Computed values

Ag2YScO4 [Pnnm] by DFT-PBE → volume 15.4 Å³ per atom
Fe2CoNi [I4/mmm] by DFT-PBE → largest atomic moment 2.66 μB, magnetisation 1.89 T, size of the spin polarisation at Fermi level 66 %, lead of parallel spins over the best other order 81 meV per magnetic atom
LiLaSb2 [P4/nmm] by DFT-r2SCAN → density 6.00 g/cm³, energy above competing phases -28 meV/atom, cohesive energy 3.71 eV/atom, states at Fermi level 0.18 per eV per atom
Zn2VN3 [Cmc21] by DFT-r2SCAN → density 5.40 g/cm³, energy above competing phases -125 meV/atom, cohesive energy 4.26 eV/atom